Calculated properties

* Ru(DMBD)(CO)₃/CH₃CH₂I thermal ALD of Ru on Ru(0001) with an additional H₂ pulse at the end of each cycle, doses: 10 Pa for 2 s then 100 Pa for 10 s then 100 Pa for 10 s, with 5 s purges, dmbd: 2,3-dimethylbutadiene: a mean-field microkinetic model on RPBE//rev-vdW-DF2 (worse than guessing on published processes) (remark: this model missed its lab check; the model has no sink for the precursor's carbon, so any that stays limits growth; self-limited growth, with solid C favoured) net growth per cycle of ruthenium at a deposition temperature of 300 °C 0.37 atoms/nm², net growth per cycle of ruthenium at a deposition temperature of 400 °C 0.22 atoms/nm²